{"compound": "Sc2Mn2Ge2C", "space_group": "I4/mmm", "method": "r²SCAN", "nearest-neighbour bond length d(Mn–C) [Å]": 1.99, "nearest-neighbour bond length d(Sc–C) [Å]": 2.28, "nearest-neighbour bond length d(Mn–Ge) [Å]": 2.72}
{"compound": "CaMg6Ag4", "space_group": "P-6m2", "method": "r²SCAN", "C11 [GPa]": 69.9, "C12 [GPa]": 47.5, "C13 [GPa]": 40.3, "C33 [GPa]": 70.0, "C44 [GPa]": 23.6}